Simulation summary

HgZnSSe (space group P3m1), -2.4% equibiaxial strain in (10$\bar{1}$0) / MACE-MPA-0 (machine-learned potential) / E(ε) − E(0): 7.764 meV per atom / average in-plane stress (tensile positive): -2.046 GPa
Na2CrV3O8 (space group P1) / PBE+U / total magnetic moment per atom: 0.00 μB per atom